{"formula": "aluminum antimonide (AlSb)", "sg": "#216", "case": "Al knock-on, 7.57 eV PKA bonded to 4 Sb, 144-atom supercell, 0 K, recoil along [0.34 0.92 -1], 49° from the direction to a bonded neighbor, impact parameter 1.1 Å relative to the Al atom 4.2 Å ahead, single trajectory", "xc": "HSE06 on r2SCAN geometries", "remark": "not checked against measurements", "stored energy of the relaxed damage [eV]": 4.93}
{"formula": "rutile TiO₂ codoped with 2 Ga_Ti and 1 W_Ti per 16 f.u.", "case": "energetically lowest arrangement found, zero-stress geometry, Fmm2, a_rutile ≤ b_rutile (ideal rutile cell)", "xc": "r2SCAN+rVV10", "remark": "this method missed its lab check; the cell is polar, so this may be a frozen ferroelectric's response; undoped rutile TiO2 comes out much too soft", "soft-mode wavenumber along a [1/cm]": 58, "soft TO mode frequency for E ∥ b [1/cm]": 58, "soft TO mode frequency for E ∥ c [1/cm]": 67, "relative contribution of the soft mode to the lattice dielectric constant along a": 0.33, "soft-mode fraction of the ionic dielectric constant along b": 0.33, "soft-mode dielectric strength normalised to the sum over all polar phonons (E ∥ c)": 0.39}
{"formula": "rutile tin dioxide", "sg": "#136", "case": "Tc_Sn center, charge +2, spin 1/2, about D2h symmetry", "xc": "r2SCAN on HSE06 geometries", "sum of O atomic spin populations [electrons]": 0.12, "sum of Sn atomic spin populations [electrons]": 0.06, "sum of Tc atomic spin populations [electrons]": 0.82}
{"formula": "gaseous GaCl2(NiPr2)", "case": "name: dichloro(diisopropylamido)gallium", "xc": "G0W0@ωB97X-D3(BJ)//ωB97X-D3(BJ)", "remark": "not checked against measurements", "binding energy of occupied level 2, counted from the highest, with levels of like energy grouped [eV]": 11.1, "binding energy of occupied level 3, counted from the highest, with levels of like energy grouped [eV]": 11.5, "binding energy of occupied level 4, counted from the highest, with levels of like energy grouped [eV]": 11.7, "binding energy of occupied level 5, counted from the highest, with levels of like energy grouped [eV]": 11.9, "binding energy of occupied level 6, counted from the highest, with levels of like energy grouped [eV]": 12.2, "binding energy of occupied level 7, counted from the highest, with levels of like energy grouped [eV]": 12.4}
{"formula": "the reaction Ru(CO)* → Ru* + CO* on Al-terminated RuAl(100) precovered with 16.7 O per nm²", "case": "1.07 nm² cell", "xc": "harmonic transition-state theory on optB88-vdW//rev-vdW-DF2", "remark": "the same calculation in rev-vdW-DF2 missed its lab check on clean surfaces' barriers; the surface itself rearranges; the layer rearranges into a lower form than its reference; the layer has a lower arrangement that the search missed; counts from the reactant's rearranged layer; the top may be too high, as its layer is in a higher form than the reactant's; only an estimate, as no saddle converged; may be too fast, as any rise to the separated fragments isn't counted", "decadic logarithm of the forward rate coefficient in s⁻¹ at 200 °C": -2.4, "decadic logarithm of the forward rate coefficient in s⁻¹ at 300 °C": 0.3, "decadic logarithm of the forward rate coefficient in s⁻¹ at 400 °C": 2.2}
{"formula": "Si2N2O", "case": "recoiling N atom, sinoite structure, axes c < b < a, bonded to 3 Si, 200-atom cell at 0 K, kicked about 3° off [001], 63° from pointing at a bonded neighbour, on a line that passes 0.2 Å from the N atom 4.8 Å ahead, one trajectory after a recoil of 61.6 eV", "xc": "PBEsol on r2SCAN geometries", "remark": "not checked against measurements", "highest potential energy of any trajectory frame, referenced to the ideal crystal [eV]": 43.33}
{"formula": "MoF₆ adsorbed on the bare (100) facet of Cu", "case": "adsorbed as the whole molecule, 0.99 per square nanometre", "xc": "rev-vdW-DF2", "remark": "the same calculation in r2SCAN+rVV10 missed its lab check", "adsorption energy, negative when adsorption is favourable [eV]": -1.20}
{"formula": "a Si dangling bond (backed by three N) near the interface of Si3N4 on GaN(1-100)", "case": "5.0 Å into the amorphous Si3N4 from interface 2", "xc": "hybrid DFT (HSE06)", "remark": "one site in one model; this method missed its lab check", "isotropic hyperfine coupling constant A_iso of the 29Si nucleus with the most spin density, charge state 0 [MHz]": -914.5}
{"formula": "rhombohedral perovskite LAO", "case": "Ca_La center, total magnetic moment 1 μB for q = 0 and 0 μB for q = -1", "xc": "HISS", "remark": "such values missed their lab check", "vertical luminescence energy for conduction-band electron capture, initial defect charge 0 [eV]": 4.18, "vertical photoionization energy for hole emission from charge state 0 [eV]": 1.98}
{"formula": "Si₀.₅Ge₀.₅(100)(2×1) with two Cl per dimer (one on each atom)", "case": "etch step (*Si)2GeCl2 → the surface without it + GeCl2(g) (GeCl2 leaving; once the site has reacted with 1 HCl), at the Ge that starts bonded to Cl at 2.17, Cl at 2.19, Si at 2.41 and Si at 2.43 Å, whose 2.43 Å bond breaks, whose 2.41 Å bond breaks, 1.22 nm² cell", "xc": "r2SCAN+rVV10", "remark": "includes the strain of a crowded layer; one random arrangement of the alloy", "zero point correction to the reaction barrier [eV]": -0.05, "ΔE_ZPE to the separated products [eV]": -0.08}
{"formula": "extra O atom at an interstitial site near the amorphous Hf₀.₅Zr₀.₅O₂/amorphous SiO₂ interface", "case": "distance to interface 2 = 5.8 Å, in a-Hf₀.₅Zr₀.₅O₂, CN(O) = 2 at q = +2, CN(Hf) = 1 and CN(Zr) = 2 at q = -2, EF - E_VBM(a-Hf₀.₅Zr₀.₅O₂) = 0, μ referenced to O₂ molecules", "xc": "DFT (r2SCAN)", "remark": "one site in one model; its depth differs with its charge; not checked against measurements", "formation energy of the +2 charge state [eV]": -0.09, "formation energy of the +1 charge state [eV]": 0.47, "formation energy of the -1 charge state [eV]": 2.23}
{"formula": "non-crystalline In–Ga–Zn oxide with [In]:[Ga]:[Zn] = 1:3:2", "case": "O atom (bonded to 1 In and 2 Ga; 2.43 Å from the defect) at interstitial H (charge -1; as a hydroxyl; nearest metals Ga at 2.4 Å, Ga at 2.7 Å, Ga at 2.7 Å, In at 2.7 Å and In at 2.8 Å)", "xc": "LAK on r2SCAN geometries", "remark": "such values missed their lab check; a learned potential made the glass; metals trap two of the electrons, and in HSE06 such forms are almost never as stable as charge +1", "C_Q(¹⁷O) [MHz]": 4.24}
{"formula": "indium gallium oxide (amorphous, 1 In per 1 Ga)", "case": "Ga atom (bonded to 4 O; 3.90 Å from the defect) at an O vacancy (charge +2; the missing O was bonded to 3 In and 1 Ga; nearest metals In at 2.0 Å, In at 2.1 Å, Ga at 2.3 Å, In at 2.5 Å and Ga at 3.3 Å)", "xc": "DFT (r2SCAN)", "remark": "not checked against measurements; a learned potential made the glass; without the cell's charged background, about 0.2 eV higher per unit of positive charge; with the core hole its sign may differ", "initial-state Ga 1s core-level shift (CLS) from the mean Ga binding energy in the defect-free film [eV]": 0.33, "Ga 1s binding energy shift in the initial-state approximation, relative to the same atom without the defect [eV]": 0.42}
{"formula": "silica (SiO₂)", "case": "Si knock-on, low-quartz structure, supercell of 180 atoms at 0 K, struck atom bound to 4 O and launched with 35.7 eV along [0.27 -1 0.73 -0.64], 49° from the vector to a bonded atom, O at forward distance 3.3 Å and lateral offset 1.2 Å, one simulation", "xc": "HSE06 on r2SCAN geometries", "remark": "not checked against measurements", "stored energy of the relaxed damage [eV]": 5.74}
{"formula": "a Si dangling bond (backed by two Si and one O) near the interface of HfO2 on Si(001)", "case": "0.6 Å into the Si from interface 2, the lower (001) face of Si against HfO2, total charge 0, reaction: among the atoms of Si-F + H2O, a step that breaks Si-F, Hf-O, O-Hf, Hf-O and O-H and forms Si-O, O-Hf, O-H, Hf-F and Hf-O", "xc": "HISS", "remark": "one path at one site in one model; a more direct path may be much lower; an end point may not be fully relaxed; more than one step, with one saddle converged; not checked against measurements", "transition-state energy ETS referenced to the isolated neutral passivated dangling bond and H₂O(g) [eV]": 1.02}
{"formula": "amorphous In-Ga oxide (In:Ga = 1:5)", "case": "Ga atom (neighbours O at 1.84, 1.85, 1.87 and 1.89 Å; nearest metal Ga at 3.17 Å; 3.3 Å from the defect) at interstitial H (charge +1; as a hydroxyl; nearest metals Ga at 2.4 Å, Ga at 2.5 Å, Ga at 2.6 Å, Ga at 2.8 Å and Ga at 3.1 Å)", "xc": "DFT (r2SCAN)", "remark": "not checked against measurements; a learned potential made the glass; includes a lasting rearrangement of the glass; without the cell's charged background, about 0.2 eV higher per unit of positive charge; with the core hole its sign may differ", "initial-state Ga 1s core-level shift (CLS) from the mean Ga binding energy in the defect-free film [eV]": 0.01, "Ga 1s binding energy shift in the initial-state approximation, relative to the same atom without the defect [eV]": -0.33}
{"formula": "extra C atom at an interstitial site near the amorphous Al₂O₃/amorphous InGaZn₄O₇ interface", "case": "0.1 Å into the amorphous Al2O3 from interface 2, bonded to 2 O + 1 Zn at charge +3, bonded to 1 Ga + 1 O + 1 Zn at charge 0", "xc": "hybrid DFT (HSE06)", "remark": "one site in one model; this method missed its lab check", "isotropic C1̄3 hyperfine coupling of the atom with the largest spin density, charge state +1 [MHz]": -3.6}
{"formula": "V_Ga-H complex near the interface of Al₂O₃ on As-terminated In₀.₅Ga₀.₅As(001)", "case": "5.4 Å into the In₀.₅Ga₀.₅As from its upper (001) interface with Al₂O₃, arsenic-terminated (interface 1)", "xc": "hybrid DFT (HSE06)", "remark": "one site in one model", "M_tot (spin) for charge state +2 [μB]": 0.00, "nearest-neighbor distance of the H atom, to As, charge state +2 [Å]": 1.529, "intrinsic atomic orbital charge, H atom, q = +2 [e]": 0.02}
{"formula": "adsorbed Al(CH₃)I₂ → adsorbed Al(CH₃)I + adsorbed I on θ-CuAl₂(101) with Al/Cu termination", "xc": "harmonic transition-state theory on optB88-vdW//rev-vdW-DF2", "remark": "the same calculation in rev-vdW-DF2 missed its lab check on barriers; the saddle has no imaginary mode on a rigid slab; the saddle is mainly another motion than the bond's breaking", "decadic logarithm of the forward rate coefficient in s⁻¹ at 200 °C": 12.2, "decadic logarithm of the forward rate coefficient in s⁻¹ at 300 °C": 12.2, "decadic logarithm of the forward rate coefficient in s⁻¹ at 400 °C": 12.2, "log10 of the reverse rate coefficient in s⁻¹ per surface site at 300 °C, for unit coverages of the reacting species": 10.8, "log10 γ at 300 °C, γ = reaction probability per gas-surface collision": 0.0}
{"formula": "cubic MgZn₇Se₈", "sg": "F4̄3m, No. 216", "case": "B replacing Zn, an ordered alloy, on the 24g site with 4 Se neighbours at a mean 2.46 Å", "xc": "DD-RSH-CAM", "remark": "a charge may not be stable; this method missed its lab check", "transition level (-1/+1) above Ev [eV]": 3.11, "transition level (-1/+1) below Ec [eV]": 0.09}
{"formula": "NbSi2", "sg": "P6222", "case": "Ta on Nb's site, rich limits set by the pure elements or spontaneous vacancies, ignoring other compounds", "xc": "DFT (r2SCAN)", "remark": "not checked against measurements", "dissolution energy of Ta from bulk Ta (Nb-rich) [eV]": 0.22, "dissolution energy of Ta from bulk Ta (Si-rich) [eV]": -1.39}
{"formula": "AlCl₃F* → AlCl₂F* + Cl* step on Al-terminated D0₂₃-ZrAl₃(110)", "xc": "harmonic transition-state theory on optB88-vdW//rev-vdW-DF2", "remark": "the same calculation in rev-vdW-DF2 missed its lab check on barriers; no saddle, as the path falls straight to the products", "decadic logarithm of the forward rate coefficient in s⁻¹ at 200 °C": 13.0, "decadic logarithm of the forward rate coefficient in s⁻¹ at 300 °C": 13.1, "decadic logarithm of the forward rate coefficient in s⁻¹ at 400 °C": 13.1, "log10 of the reverse rate coefficient in s⁻¹ per surface site at 300 °C, for unit coverages of the reacting species": 8.7}
{"formula": "reaction Rh(CH2CHCH2)(CO)2* + H* → Rh(CO)2* + CH3CHCH2* on Si-terminated MnP-type RhSi(011) (axes b < a < c) precovered with 12.6 H per nm²", "case": "1.58 nm² of surface per periodic cell", "xc": "rev-vdW-DF2", "remark": "this method missed its lab check on clean surfaces' barriers; the layer rearranges into a higher form than its reference, and a lower one may exist; the barrier may be too low, as DFT didn't follow the whole path; DFT didn't follow the whole path", "energy barrier measured from the isolated adsorbed reactants [eV]": 1.05}
{"formula": "gallium zinc oxide (amorphous, 2 Ga per 1 Zn)", "case": "O atom (bonded to 2 Ga and 1 Zn; 3.64 Å from the defect) at an O vacancy (charge +2; the missing O was bonded to 2 Ga and 1 Zn; nearest metals Ga at 2.0 Å, Ga at 2.4 Å, Zn at 2.9 Å, Ga at 3.0 Å and Zn at 3.7 Å)", "xc": "DFT (r2SCAN)", "remark": "not checked against measurements; a learned potential made the glass; includes a lasting rearrangement of the glass; without the cell's charged background, about 0.2 eV higher per unit of positive charge; with the core hole its sign may differ", "initial-state O 1s core-level shift (CLS) from the mean O binding energy in the defect-free film [eV]": -0.09, "O 1s binding energy shift in the initial-state approximation, relative to the same atom without the defect [eV]": -0.21}